compound & space group & case & method & remark & formation energy [eV] \\
\hline
Zr$_3$In$_2$Al & P4/mmm, No. 123 & neutral Al-on-Zr antisite (next to 8 In and 4 Zr), 24-atom supercell, elemental reference states & r²SCAN+SOC & - & 0.70 \\
YAu$_2$Ga$_2$ & I4/mmm, No. 139 & neutral Au interstitial, 25-atom supercell, elemental reference states & r2SCAN meta-GGA & - & 1.08 \\
TaW2MoSe8 & Cm & neutral Se-on-W antisite (site 2 of 2), 24-atom cell, from the pure elements & N12 & doubtful: it includes the strain energy of another functional's geometry & 3.74 \\
Pt$_4$SSe$_4$Te$_3$ & Cm, No. 8 & neutral S-on-Pt antisite (next to 5 Se and 1 Te), 24-atom supercell, elemental reference states & BEEF-vdW & doubtful: it includes the strain energy of another functional's geometry & 1.93 \\
KTcCl$_3$ & Cc, No. 9 & neutral Cl interstitial, 40-atom supercell, elemental reference states & PET-OMat-S (machine-learned potential) & - & -1.42 \\
Ca$_2$CuGa$_3$Al$_4$ & P$\bar{4}$m2, No. 115 & neutral missing Ca atom, 30-atom supercell, elemental reference states & HSE06 hybrid DFT & doubtful: it includes the strain energy of another functional's geometry & 2.72 \\
Ba8Rh3Ag & R-3m & neutral Ba interstitial, 24-atom cell, from the pure elements & HSE06 hybrid DFT & doubtful: it includes the strain energy of another functional's geometry & 1.22 \\
GaTaO4 & Pnc2 & neutral O vacancy (next to 2 Ga and 1 Ta), 24-atom cell, from the pure elements & HSE06 hybrid DFT & - & 5.13 \\